Calculated properties

formula; symmetry; method; remark; highest Γ-point phonon frequency [cm^-1]
CsRb2SbF6; R3, no. 146; PBEsol+D3; without LO-TO splitting; 450